Simulation summary

We ran DFT (LDA) on the (100) surface plane of orthorhombic Rh2InP (space group Pmmn, no. 59) (7.1 Å thick) (remark: doubtful: it includes the strain energy of another functional's geometry) and found that its surface energy is 1.7 J/m2.